At the r2SCAN+rVV10 level, bis(ethylcyclopentadienyl)ruthenium adsorbed on a full inhibitor layer of 1,3-diisopropylimidazol-2-ylidene (bound by IiPr → IiPr*; 1.3 per nm²), less one molecule per cell, on bare Cu(111) slab (supercell area of 1.48 nm²) shows a nearest-neighbor distance from the molecule's H to surface Cu of 2.60 Å, a precursor Ru height above the top non-hydrogen atom of the undisturbed layer of 0.0 Å and a net Bader charge of the adsorbed molecule of -0.11 e.